crystal  functional  Si-I distance (reacting bond in the first reactant) [Å]  Si-I Mayer bond order (reacting bond in the first reactant)  Hirshfeld charge on the Si in the first reactant [e]  Al-H distance (reacting bond in the second reactant) [Å]  Al-H Mayer bond order (reacting bond in the second reactant)  Hirshfeld charge on the Al in the second reactant [e]
the gas-phase ligand exchange SiH3I + AlH3 → SiH4 + AlH2I  ωB97X-D3(BJ)  2.42  1.14  0.28  1.59  0.95  0.49